First-principles data

A C_i center in hafnium oxide (HfO2) (Pca21) (in the lowest-energy configuration along its migration path) was studied in DFT-r2SCAN (remark: a rival form or path lies close; an unsure charge correction; not checked against measurements), where its relaxation volume (charge +4, Fermi level at the valence band top) equals 13.5 Å³ and its relaxation volume (charge +4, Fermi level at the conduction band bottom) equals 20.6 Å³.

Within r2SCAN-D4/SMD//B3LYP-D4, the aqueous cleavage of the Si-O bond of Si(CH3)-O at a corner of the cage Si4O6, whose other corners bear H (a cluster model of a low-k organosilicate) by acid hydrolysis with H3O⁺ (3 further explicit waters, etchant at 1 mol/L, an alternative to the lowest path found, associative path) (remark: this method missed its lab check; probably too high, as the hydronium must stay beside the bond) is found to have a Gibbs energy barrier at 25 °C (largest rise from the reactants or any minimum reached first) of 85.0 kJ/mol.